Simulation summary

We ran r²SCAN on Al11La in I4_1/amd, tetragonal and found that its free-carrier plasma energy without interband screening is 5.36 eV, its unscreened plasma energy (minimum over polarisation directions) is 5.04 eV, its lowest-energy plasmon is 14.43 eV, its negative of the ratio of the real to the imaginary part of the permittivity at 633 nm is 1.6, its solar absorptivity of the opaque material is 15 % and its visible light transmittance of a 10 nm film is 11 %.
When NiZrP2 in P4/nmm, tetragonal is calculated with r²SCAN, the resistivity–mean free path product along the worst axis is 61.6 ×10⁻¹⁶ Ω m².